optB88-vdW//rev-vdW-DF2 run on adsorbed CHCC(O)CHCCC on Ir(211) (remark: the same calculation in rev-vdW-DF2 missed its lab check) finished: formation energy E_f with respect to gaseous CH4, H2O and H2 = 8.64 eV